DFT results

| Crystal | Space group | Method | Volume [Å³ per atom] |
|---|---|---|---|
| ZnCdSn4O6 | Pm | PBEsol | 17.4 |
| Np2Rh2Zn | P4/mbm | PET-OMat-S (machine-learned potential) | 19.9 |